Calculated properties

According to ωB97M-V/SMD//B3LYP-D4 with no outer waters and a literature proton hydration energy, [Mo(H₂O)₆]³⁺(aq) ⇌ [Mo(OH)(H₂O)₅]²⁺(aq) + H⁺(aq) (remark: this method missed its lab check; the method's mean absolute error on like measurements is 4.1 log units) has a pKa at 25 °C of -2.7 and a standard Gibbs energy of reaction at 25 °C of -15.7 kJ/mol.
At the ωB97X-D3(BJ) level, gaseous SbH2(OMe) (name: dihydrido(methoxo)antimony) shows a Hirshfeld charge on the Sb atom of 0.35 e, a Hirshfeld charge on each lone H on the central Sb of -0.06 e and a Hirshfeld charge on the methoxo ligand of -0.22 e.
At the r²SCAN level, an added Mo atom in a-Al₂O₃ (charge +2, mean over cells' lowest sites) (remark: a learned potential made the glass) shows a Bader charge of Mo of 1.38 e and a net spin moment of 3.5 μB.
According to HSE06, Cd on Al's site in α-Al2O3 (R-3c) (net spin 1 μB at charge 0 and 0 μB at charge -1) (remark: such values missed their lab check) has a relaxation energy (charge 0, from the geometry of charge -1) of 0.82 eV, a Huang Rhys factor (charge 0, from the geometry of charge -1) of 16, an effective phonon energy (charge 0, along the 0/-1 configuration coordinate) of 35 meV, a relaxation energy (charge -1, from the geometry of charge 0) of 0.92 eV, a Huang Rhys factor (charge -1, from the geometry of charge 0) of 18 and an effective phonon energy (charge -1, along the 0/-1 configuration coordinate) of 36 meV.
According to RPBE on rescaled rev-vdW-DF2 geometries, stepped Mo(321) with one Mo atom at a depth of 2.3 Å replaced by As (remark: the same calculation in rev-vdW-DF2 missed its lab check on pure metals) has a substitution energy (As taken from gaseous AsH3 minus 3/2 H2, Mo returned to solid Mo) of 0.32 eV and a segregation energy (from the like site 4.0 Å deep, negative if this site is favored) of 0.13 eV.
According to LDA, an antiparallel bilayer of GaSe-type AlS on H-MoTe2 midway between AbA BaaB and AbA CbbC stacking (sites lettered from the bottom, anions in capitals, strained to a common lattice) (remark: not checked against measurements) has an energy relative to AbA BaaB stacking of 23.11 meV per unit cell, an interlayer spacing between the facing atomic planes of 3.399 Å and an electrostatic potential step (vacuum above minus below) of 43.6 mV.
At the HSE06 on r²SCAN geometries level, a Ga atom (neighbours O at 1.78, 1.83 and 1.87 Å; nearest metal Ga at 2.83 Å; 2.29 Å from the defect) at an O vacancy holding one H (charge 0; as H on metal; the missing O was bonded to 2 Ga and 1 Zn; nearest metals Zn at 1.9 Å, Ga at 1.9 Å, Ga at 2.3 Å, Zn at 3.3 Å and Ga at 3.3 Å) in amorphous Ga-Zn oxide (Ga:Zn = 1:1) (remark: not checked against measurements; a learned potential made the glass; this method's Ga and In couplings were 30 to 70% too small in two measured radicals; the isotropic part lacks core polarization; this form is never the stable one in HSE06) shows an isotropic ⁶⁹Ga hyperfine coupling of 523 MHz, a principal ⁶⁹Ga hyperfine value (smallest in size) of 471 MHz, a principal ⁶⁹Ga hyperfine value (middle in size) of 473 MHz and a principal ⁶⁹Ga hyperfine value (largest in size) of 626 MHz.
At the transition-state theory on optB88-vdW//r²SCAN+rVV10 level, bis(ethylcyclopentadienyl)ruthenium adsorbed on a full inhibitor layer of CF3COOH (bound by CF3COOH → C2O2F3* + ½ H2; 5.6 per nm²), less one molecule per cell, on clean TiN(100) (1.78 nm² cell) (remark: not checked against measurements; with estimated vibrations) shows a Arrhenius activation energy of molecular desorption (250 °C) of 0.78 eV, a log10 of the rate constant of molecular desorption in s⁻¹ (150 °C) of 8.9, a log10 of the rate constant of molecular desorption in s⁻¹ (250 °C) of 10.7 and a log10 of the rate constant of molecular desorption in s⁻¹ (350 °C) of 11.9.
At the r²SCAN-D4//ωB97X-D3(BJ) level, the reaction of GeCl₄ with SiH₄ to form GeCl₃SiH₃ and HCl in the gas phase (remark: not checked against measurements) shows an activation enthalpy at 298 K (from separated reactants, singlet path) of 214.2 kJ/mol.
At the r²SCAN level, In (I4/mmm) (body-centred tetragonal structure) (remark: in r2SCAN the structure is unstable, or nearly so, even before it's strained) shows a lattice constant a of 3.227 Å and a lattice constant c of 5.043 Å. When it is measured, a = 3.25, c = 4.95 Å (tetragonal).
According to r²SCAN + T-matrix and Boltzmann transport, zinc replacing boron in c-BN (defect conc. 1E20/cm3, q = +1, 2 unpaired e⁻, excl. free-carrier scattering) (remark: this method missed its lab check on dopants that give free carriers; the defect's scattering is probably a little low; leaves out scattering by the defect's spin or reorientation; rough, as its spin state depends on the k-points; sensitive to a small gap between the defect's levels) has a lattice thermal conductivity at 200 K of 446 W/(m K), a lattice thermal conductivity at 400 K of 274 W/(m K) and a lattice thermal conductivity at 600 K of 236 W/(m K).
At the r²SCAN level, a Zn atom (bonded to 5 O; 3.93 Å from the defect) at an O vacancy (charge 0; the missing O was bonded to 3 Ga; nearest metals Ga at 1.6 Å, Ga at 1.7 Å, Ga at 2.4 Å, Ga at 2.8 Å and Ga at 3.2 Å) in amorphous In-Ga-Zn-O (In:Ga:Zn = 1:4:1) (remark: such values missed their lab check; a learned potential made the glass) shows a quadrupole coupling C_Q of ⁶⁷Zn of -7.0 MHz and a field-gradient asymmetry η of 0.40.
At the r²SCAN level, the Hᵢ–Oᵢ complex in low quartz (silicon(IV) oxide) (in its lowest form at each charge) (remark: not checked against measurements) shows a relaxation volume (charge +1, Fermi level at the valence band top) of 11.9 Å³, a relaxation volume (charge +1, Fermi level at the conduction band bottom) of 26.8 Å³, a slope of the formation energy with tensile biaxial strain in the (001) plane (charge +1, Fermi level at the valence band top) of -48 meV/%, a slope of the formation energy with tensile strain under uniaxial stress along [100] (charge +1, Fermi level at the valence band top, minimum over orientations) of -30 meV/% and a slope of the formation energy with tensile strain under uniaxial stress along [100] (charge +1, Fermi level at the valence band top, maximum over orientations) of -5 meV/%.
According to rev-vdW-DF2, H₂O(ads) on clean Pd(111) (coverage 0.95 per nm², intact) (remark: the same calculation in r2SCAN+rVV10 missed its lab check) has an adsorption energy (negative if bound) of -0.40 eV.
At the r²SCAN on HSE06 geometries level, O on N's site in Si2N2O (Cmc21) (charge 0, spin 1/2, about C1 symmetry, nucleus: O with 2 Si at 1.62 to 1.63 Å, 1.62 Å from the atom with the most spin) (remark: this charge is never the stable one; in a test radical the isotropic part was over 25% off the all-electron value) shows an isotropic ¹⁷O hyperfine coupling a of -41.3 MHz and an axial ¹⁷O hyperfine coupling b (A∥ = a + 2b) of -15.0 MHz.
According to r²SCAN+rVV10, the band of the skeletal bend at N bonded to two C, Hf and Si (mixed with the skeletal bend at Si bonded to N and three Si; Hf-N stretch of N bonded to two C, Hf and Si; one mode per cell) at the reacting site after the step Hf(NEtMe)4 → Hf(NEtMe)3* + NEtMe* on p(2×2) buckled-dimer reconstruction of clean Si(100) (1.2 nm² cell) (remark: the product may have lower forms) has a harmonic wavenumber of 502 cm-1 and a harmonic wavenumber with D in place of H of 457 cm-1.